Simulation summary

Compound & Space group & Functional & Remark & Total magnetic moment per atom [μ_B/atom] \\
\hline
tetragonal ZrSiS4 & I-42m & optB86b-vdW & - & 0.00 \\
tetragonal Sm5Mg4N7S4 & P4/mmm & r²SCAN+rVV10 & 4f moments left out & 0.00 \\
YBr3 & R-3 & r²SCAN+rVV10 & - & 0.00 \\
cubic Ti3PtN & Pm-3m & r²SCAN & - & 0.00 \\
CsK4Br5 & Pmmn & r²SCAN+rVV10 & - & 0.00 \\
tetragonal CrNbF6 & I4/mmm & r²SCAN & - & 0.00 \\
Cs3Pb3Bi & P-1 & r²SCAN & - & 0.00 \\
cubic Pt3Au & Pm-3m & r²SCAN+rVV10 & - & 0.00 \\